With hybrid DFT (HSE06), we obtain for an Ag_i center in a-HfSiO4 (average over sites) (remark: this method failed its lab check; a learned potential made the glass) a defect U_eff, charge state 0 of -0.51 eV.